Calculated properties

[r2SCAN] amorphous InGaZnO4 (cooled at 270 K/ps), O atom (bonded to 1 In, 1 Ga and 1 Zn; 3.72 Å from the defect) at interstitial H (charge -1; as a hydroxyl; nearest metals Zn at 2.4 Å, Zn at 2.5 Å, In at 2.7 Å, In at 2.8 Å and Ga at 3.2 Å) (remark: such values missed their lab check; a learned potential made the glass; metals trap two of the electrons, and in HSE06 such forms are almost never as stable as charge +1): ¹⁷O quadrupole coupling constant (C_Q) = 3.68 MHz, η (EFG) = 0.64